DFT results

- Cs2Mn3Se4 (Ibam), at 300 K: r2SCAN+rVV10 frequency at which the normalised accumulated lattice thermal conductivity for 100 nm crystallites reaches 50% 42 1/cm, frequency at which the normalised accumulated lattice thermal conductivity for 100 nm crystallites reaches 90% 120 1/cm